compound & space group & system & expt. & functional & remark & result \\
\hline
HfZrSSe₃ & P3m1, #156 & point defect As_Se (site 1 of 3), 1/12 substitution & - & HSE06 & - & calculated gap between filled and empty levels 0.000 eV \\
PtPdGe₂ & Pmn2₁, #31 & (010) face, 11.4 Å thick & - & PET-MAD-S 1.6 (machine-learned potential) & - & surface energy 1.38 J/m² \\
hexagonal-diamond Ge & P63/mmc & Sn substituting for Ge, 1 in 36 & - & WC & doubtful: it includes the strain energy of another functional's geometry & substitution energy 0.22 eV \\
ordered GaP₀.₄As₀.₆ & Cm, #8 & - & - & GGA-PBE & - & lattice constant a 6.919 Å; lattice constant b 3.995 Å; lattice constant c 16.47 Å \\
Au₂P₃ & C2/m, #12 & point defect Cu_Au (2-fold site), 1/12 substitution & - & PET-MAD-S 1.6+D3(BJ) (machine-learned potential) & - & substitution energy 0.25 eV \\
Bi₂Sb₂Se₃Te₃ & Cm, #8 & point defect Pb_Bi (next to 6 Se), 1/6 substitution & - & PET-MAD-S 1.6 (machine-learned potential) & doubtful: it includes the strain energy of another functional's geometry & substitution energy -0.28 eV \\
CoCu & P2/m, #10 & (001) face, 6.1 Å thick & - & GGA-PBEsol & - & density of states within about 0.2 eV of the Fermi level 1.022 states/eV per atom; spin polarisation near the Fermi level -67.90 %; largest spin moment on one atom 1.722 μB \\
bcc Ta & - & (001) face, 13.1 Å thick & Ta (Im-3m): mean surface energy 2.5 J/m² (at the melting point) & PET-MAD-S 1.6 (machine-learned potential) & - & surface energy 2.80 J/m² \\
WNb₃ & Pmmm, #47 & point defect Ta_Nb (site 1 of 3), biaxially strained by -0.8% in the (100) plane ({110} in cubic notation), 16.7% replaced by tantalum & - & r²SCAN & - & density of states within about 0.4 eV of the Fermi level 0.987 states/eV per atom \\
Mg2AlNbO6 & R3 & - & - & SevenNet-0 (machine-learned potential) & - & bulk modulus 158 GPa \\
SiO₂ & I-4, #82 & - & SiO2 (phase not stated): band gap 9.0 eV (indirect) & GGA-PBE & - & calculated band gap 5.68 eV \\
InGaPSb & R3m, #160 & - & - & GGA-PBEsol & - & lattice constant a 4.213 Å; lattice constant c 21.13 Å; density 5.174 g/cm³; mean distance to the nearest neighbour 2.552 Å; shortest distance between two atoms 2.513 Å \\
Li2AgCd & F-43m & (110) surface, 6.9 Å film & - & GGA-PBEsol & - & mean distance to the nearest neighbour 2.696 Å; distance between the film's outermost nuclei 4.584 Å; shortest distance between two atoms 2.645 Å \\
filled skutterudite LaFe₄P₁₂ & - & point defect Se_P, 1/24 substitution & - & GGA-PBE & - & lattice constant a 7.852 Å; mean distance from the doped site to its 4 nearest neighbours 2.389 Å; change in volume per atom 0.974 % \\
Au₂InGa₂ & P6₃/mmc, #194 & neutral point defect Au_In, simulation box of 30 atoms & - & optB86b-vdW & - & density of states within about 0.4 eV of the Fermi level 0.356 states/eV per atom \\
Bi₃SbSeTe₅ & Cm, #8 & - & - & HSE06 & - & calculated smallest direct gap 0.489 eV \\
Al2O3 & P3121 & (0001) surface, 11.0 Å film & Al2O3 (phase not stated): electron affinity 1.92 eV & r²SCAN & - & electron affinity 3.13 eV \\
MgSiTe3 & R3m & sheet, 1 layer & - & LDA & doubtful: it includes the strain energy of another functional's geometry & energy of formation -0.15 eV per atom \\
Si₃Ge₂Sn & Imm2, #44 & (100) face, 6.0 Å thick hydrogen-passivated film & - & LDA & doubtful: it includes the strain energy of another functional's geometry & surface energy relative to the bulk and H2 molecules 0.117 J/m² \\
MgSc₂GeO₆ & P2₁/c, #14 & (010) face, 10.6 Å thick & - & PET-OMAD-S (machine-learned potential) & - & surface energy 1.49 J/m² \\
SnPtS₄ & C2/m, #12 & point defect As_S (next to 2 Pt and 1 Sn), 1/24 substitution & - & rev-vdW-DF2 & doubtful & net spin moment of the cell 0.166 μB; largest spin moment on one atom 0.021 μB \\
LaY & P3m1, #156 & (11-20) face, 5.5 Å thick & - & GGA-PBE & - & surface energy 0.93 J/m² \\
TaRuNiAl & P4mm & (110) surface, 4.2 Å film & - & GGA-PBEsol & - & density of states within about 0.2 eV of the Fermi level 0.727 states/eV per atom \\
LaYO₃ & P3m1, #156 & (11-20) face, 7.6 Å thick & - & GGA-PBEsol & - & ionization potential 4.23 eV \\